Computed values

According to r2SCAN meta-GGA, Zn2VN3 in Cmc21 has a volume per atom of 11 Å^3/atom.